Calculated properties

formula  space group  case  functional  remark  result
Al$_2$Ga$_4$P$_3$Sb$_2$As  R3, #146  -  DFT (r2SCAN)  -  directionally averaged hole effective mass (harmonic mean) 0.198 m0
In$_2$Ca$_2$S$_5$  P$\bar{3}$m1, #164  two-dimensional (2D) nanosheet, 1L  rVV10  -  directionally averaged hole effective mass (harmonic mean) 0.493 m0
Mo$_3$W$_2$S$_2$Se$_8$  Cm, #8  -  optB88-vdW  -  directionally averaged hole effective mass (harmonic mean) 0.866 m0
AlGeTe$_3$  P$\bar{3}$1m, #162  -  PBEsol+D3(BJ)  -  directionally averaged hole effective mass (harmonic mean) 0.316 m0
Cu3KRb2AsP  #160  -  DFT (r2SCAN)  -  directionally averaged hole effective mass (harmonic mean) 1.155 m0; Hill shear modulus 8.43 GPa; E$_{VRH}$ 22.81 GPa; energy of mixing ΔE$_{mix}$ (reference states: Rb$_2$KCu$_3$As$_2$ and Rb$_2$KCu$_3$P$_2$, both in space group R$\bar{3}$m) -0.378 meV atom⁻¹; isotropic Poisson ratio (VRH) 0.353; longitudinal wave velocity of the polycrystalline aggregate 3.028 km s⁻¹
SnBa$_4$GeP$_4$  P2$_1$, #4  -  DFT (r2SCAN)  doubtful  directionally averaged hole effective mass (harmonic mean) 0.717 m0
TlCs$_4$Cl$_5$  I4, #79  -  DFT (r2SCAN)  doubtful  directionally averaged hole effective mass (harmonic mean) 2.238 m0
Na6OTe2  P-3m1  -  MS0  doubtful  directionally averaged hole effective mass (harmonic mean) 1.080 m0
Hg$_2$SiS$_4$  I$\bar{4}$2m, #121  -  DFT-LDA  -  directionally averaged hole effective mass (harmonic mean) 0.668 m0
ScInN2  Pmma  -  LAK  doubtful  directionally averaged hole effective mass (harmonic mean) 0.561 m0
SnPt$_4$Zr$_4$GeSi$_2$  Pm, #6  -  r²SCAN+rVV10  -  directionally averaged hole effective mass (harmonic mean) 0.466 m0
Cs4HgP2  R-3m  -  DFT-LDA  -  directionally averaged hole effective mass (harmonic mean) 1.143 m0